Computed values

Within DFT-r2SCAN, rock-salt scandium monosulfide (Fm-3m, no. 225) is found to have a theoretical density of 3.62 g cm⁻³, an energy of cohesion of 5.60 eV per atom and an electronic DOS g(E_F) of 0.51 per eV per atom. Experiment gives it a density of 3.66 g/cm³ (x-ray). Within r2SCAN+rVV10, ε-iron monosilicide (no spin) is found to have a theoretical density of 6.57 g cm⁻³ and an energy of cohesion of 5.17 eV per atom. In the lab, FeSi (P213) shows a density of 6.1 g/cm³ (300 K). Within DFT-r2SCAN, LaNi₄Zn (P-6m2, no. 187) is found to have a theoretical density of 8.36 g cm⁻³, an energy of cohesion of 4.29 eV per atom and an electronic DOS g(E_F) of 0.67 per eV per atom. Within r2SCAN+rVV10, ordered Rb₀.₅Li₁.₅S (P-3m1, no. 164) is found to have a theoretical density of 2.48 g cm⁻³, an energy above the lowest-energy combination of other phases of 44 meV per atom and an energy of cohesion of 3.39 eV per atom. Rb₃VSe₄ (I-43m, no. 217) was studied in r2SCAN+rVV10, where its theoretical density equals 3.82 g cm⁻³, its energy above the lowest-energy combination of other phases equals 66 meV per atom and its energy of cohesion equals 3.48 eV per atom. Within r2SCAN+rVV10, Rb₃Au₂Br (I4/mmm, no. 139) is found to have a theoretical density of 5.03 g cm⁻³, an energy above the lowest-energy combination of other phases of 78 meV per atom and an energy of cohesion of 2.69 eV per atom. Within DFT-PBE, NiFe₂S₆ (Pnnm, no. 58) is found to have a theoretical density of 4.74 g cm⁻³, an energy above the lowest-energy combination of other phases of 44 meV per atom, an energy of cohesion of 4.07 eV per atom and an electronic DOS g(E_F) of 0.23 per eV per atom. Within DFT-r2SCAN, Sr₃Ti₄F₁₈ (P-1, no. 2) is found to have a theoretical density of 3.56 g cm⁻³, an energy above the lowest-energy combination of other phases of 74 meV per atom and an energy of cohesion of 5.40 eV per atom.